Computed values

According to HISS, Sn on the Al site (site 2 of 5) in RuPt2Ni2Al5 (#99) (10% Sn) has a DOS within ~0.4 eV of E_F of 0.242 states/eV per atom.
At the PBEsol level, Bi on the Al site in Cu3Al (#59) (1 in 8) shows a DOS within ~0.4 eV of E_F of 0.304 states/eV per atom.
At the rVV10 level, In substituting for Ti in ZrTiSe4 (P2/m) (1 in 4) shows a DOS within ~0.4 eV of E_F of 0.280 states/eV per atom.
At the r2SCAN+SOC level, AuCu4Zn4 (I4/mmm) shows a DOS within ~0.4 eV of E_F of 0.263 states/eV per atom.
According to PBEsol, La3Ag5Zn6 (#12) has a DOS within ~0.4 eV of E_F of 0.581 states/eV per atom.
According to vdW-DF-cx, Ag substituting for Mg in MgZrSb2 (P-3m1) (1 in 9) has a DOS within ~0.4 eV of E_F of 0.358 states/eV per atom.
According to PBEsol, Cu4Zn3 (#12) has a DOS within ~0.4 eV of E_F of 0.270 states/eV per atom.
At the rev-vdW-DF2 level, Si on the Al site in gamma′-Pt3Al (1 in 8) shows a DOS within ~0.4 eV of E_F of 0.542 states/eV per atom.